* BaAu3Ga (I4mm): r2SCAN average interband contribution to Im(ε) in the 800–2500 nm range 40
* BaLa2FeS5 (I4/mcm): r2SCAN occupied Fe 3d band center relative to the valence band maximum -3.74 eV, number of electrons in occupied 3p states per S atom 4.8, occupied S 3p band center relative to the valence band maximum -3.38 eV
* Cs2Li2TiO4 (P-1, #2): r2SCAN conduction-band effective mass 0.71 mₑ
* Li6V2OF11 (P1, #1): r2SCAN+U shortest V–O distance 1.69 angstrom, shortest Li–F distance 1.80 angstrom, shortest V–F distance 1.89 angstrom